DFT (r2SCAN) run on NiTaB (space group Pmmn), (151) surface plane, treated as non-magnetic finished: work function = 4.62 eV
DFT (r2SCAN) run on Al2Ga2AuCu (space group R-3m), (01-18) surface plane finished: work function = 4.63 eV